Computed values

With r2SCAN+U, we obtain for potassium ferrate(V) [Pnma] a hydrostatic pressure coefficient of the energy gap of 2.7 meV/GPa, a theoretical band-gap deformation potential dE_g/d ln V of -0.10 eV, a theoretical direct-gap volume deformation potential aV of -0.10 eV, a volume dependence of the magnetic moment, ∂ln m/∂ln V of 0.12 and a bulk modulus (K) of 38.3 GPa.
With r2SCAN meta-GGA, we obtain for Ba3ZnSb2O9 [P-3m1] an energy above the convex hull of 0.0 meV/atom, an energy of cohesion of 4.87 eV atom⁻¹, a mass per unit volume of 6.99 g cm⁻³ and a formation energy with SOC of -2.313 eV atom⁻¹.
With HSE06 hybrid DFT, we obtain for LZC [P-31c] a theoretical smallest direct band-gap energy Eg,dir of 4.93 eV and a theoretical Eg (with SOC) of 4.81 eV.
With r2SCAN meta-GGA, we obtain for Zr4CoIr [I422] a principal EFG component Vzz at the Zr site of 9.67 ×10²¹ V/m², an asymmetry parameter of the electric field gradient at Zr of 0.88, a Zr quadrupolar coupling magnitude of 41.1 MHz, a position of the highest-frequency peak in the zirconium NQR spectrum of 11.1 MHz, a principal EFG component Vzz at the Co site of -3.48 ×10²¹ V/m² and an asymmetry parameter of the electric field gradient at Co of 0.13.
Calculations on Ti3Ir5 [Cmmm] with r2SCAN meta-GGA yield a reflectivity at 450 nm of 60 %, a reflectivity at 550 nm of 59 %, a reflectivity at 633 nm of 56 % and a reflectivity at 650 nm of 56 %.
With r2SCAN meta-GGA, we obtain for Pd7PtCu4 [P-1] an occupation n_4d per Pd atom of 9.4, an occupied Pd 4d band center relative to the Fermi level of -2.61 eV, an occupation n_5d per Pt atom of 9.0, an occupied Pt 5d band center relative to the Fermi level of -3.05 eV, an occupation n_3d per Cu atom of 9.8 and an occupied Cu 3d band center relative to the Fermi level of -2.05 eV.
With r2SCAN meta-GGA, we obtain for Ni4Pt3 [I4/mmm] (remark: metallic, and in good metals electrons carry most of the heat) a ratio of bulk modulus to shear modulus of 2.47, a longitudinal elastic wave velocity (vl) of 4.86 km s⁻¹, a transverse elastic wave velocity vt of 2.49 km s⁻¹, an average sound velocity of 2.79 km s⁻¹, a characteristic Debye temperature Θ of 356 K and a glass limit of κ_lat of 1.0 W/(m·K).
Calculations on FePS [Pmn21] with r2SCAN meta-GGA yield a Fe 3d partial density of states at the Fermi level per eV per Fe atom of 0.17, a P 3p partial density of states at the Fermi level per eV per P atom of 0.053 and a S 3p partial density of states at the Fermi level per eV per S atom of 0.14.
Calculations on La6InTe5 [C2/m] with r2SCAN+rVV10 yield an average La Bader charge of 1.50 e, an average In Bader charge of -1.82 e and an average Te Bader charge of -1.43 e.
Calculations on rubidium lead trichloride [R-3] with r2SCAN+rVV10 yield a theoretical lowest direct bandgap including spin-orbit interaction of 3.62 eV.
With r2SCAN meta-GGA, we obtain for HfNi14Ga [P4/mmm] a net spin magnetisation including spin-orbit coupling of 7.04 μB per formula unit.
With r2SCAN+U, we obtain for Ca2CrNbO6 [Fm-3m] a me* of 0.68 m₀.
With r2SCAN meta-GGA, we obtain for NaCu3O2 [Ibam] a theoretical smallest direct band-gap energy Eg,dir of 1.17 eV.
Calculations on Zr9Cu2P4 [P4/mbm] with r2SCAN meta-GGA yield an occupation n_4d per Zr atom of 3.2, an occupied Zr 4d band center relative to the Fermi level of -1.79 eV, an occupation n_3d per Cu atom of 9.6, an occupied Cu 3d band center relative to the Fermi level of -3.71 eV, an occupation n_3p per P atom of 3.8 and an occupied P 3p band center relative to the Fermi level of -4.09 eV.
Calculations on LaYFe10 [Pmmm] with r2SCAN meta-GGA yield a cell volume per atom of 15.4 Å^3/atom.
Calculations on LaPdSi3 [I4mm] with r2SCAN meta-GGA yield a reflectivity at 450 nm of 54 %, a reflectivity at 550 nm of 55 %, a reflectivity at 633 nm of 55 % and a reflectivity at 650 nm of 55 %.
Calculations on C8H6N4OS [P-1] with r2SCAN+rVV10 shifted to the HSE06 gap yield an index of refraction at 589 nm for light polarized 36° from the c-axis of 1.74, a 589 nm refractive index along an indicatrix axis inclined at 46° to b of 1.90 and a refractive index for 589 nm light polarised at an angle of 28° to the a-axis of 1.95.
With r2SCAN meta-GGA, we obtain for Na3BeO3 [P21/c] a me* of 10.00 m₀.
Calculations on V5W2Mo4 [C2/m] with r2SCAN meta-GGA yield a cell volume per atom of 14.6 Å^3/atom.
With r2SCAN+rVV10, we obtain for C11H20Cl3GaN2 [P-1] an average QTAIM atomic volume of N of 10.5 Å³, an average QTAIM atomic volume of H of 6.5 Å³, an average QTAIM atomic volume of Ga of 10.8 Å³, an average QTAIM atomic volume of C of 9.1 Å³ and an average QTAIM atomic volume of Cl of 33.5 Å³.
Calculations on Ti6TaZn5 [Immm] with r2SCAN meta-GGA yield a shortest Ti–Zn bond length of 2.68 Å and a shortest Ti–Ta bond length of 2.74 Å.
With r2SCAN meta-GGA, we obtain for Sr2PtInO6 [Fm-3m] a theoretical Eg (with SOC) of 0.00 eV.
Calculations on Sr2La2Cr3MoO12 [C2/m] with r2SCAN+U shifted to the HSE06 gap yield a n(0) of 2.33, an electronic dielectric constant of 5.41, a n(589 nm) of 2.50, a long-wavelength refractive-index anisotropy of 0.083, a birefringence at a wavelength of 589 nm of 0.174 and a lowest photon energy with direct absorption coefficient α_dir ≥ 1 μm⁻¹ of 2.29 eV.
With r2SCAN meta-GGA, we obtain for Ba2Sn6Bi [P-3m1] a Ba 5d partial density of states at the Fermi level per eV per Ba atom of 0.38, a Sn 5s partial density of states at the Fermi level per eV per Sn atom of 0.076, a Sn 5p partial density of states at the Fermi level per eV per Sn atom of 0.40, a Bi 6s partial density of states at the Fermi level per eV per Bi atom of 0.063 and a Bi 6p partial density of states at the Fermi level per eV per Bi atom of 0.45.